Simulation summary

When ordered CuInSe1.75S0.25 (Imm2) is calculated with GGA-PBEsol, the energy of mixing from CuInS2 and CuInSe2 in the P-4m2 structure is 2.766 meV/atom.